Simulation summary

With DFT (LDA), we obtain for Cu2InGaS4 [I-4] a volume of 20.6 A^3/atom.
Calculations on In₂CdZnMg₂ [P4̄m2] with rMS-RPBEl yield a volume of 23.8 A^3/atom.
With DFT-PBEsol, we obtain for In3Ga2Al2As7 [I-4m2] a ΔH_f of -0.28 eV per atom.
Calculations on Mg2ScAl [P4/mmm] with DFT-PBEsol (remark: without LO-TO splitting) yield a highest phonon wavenumber at q = 0 (without LO–TO splitting) of 290 cm-1.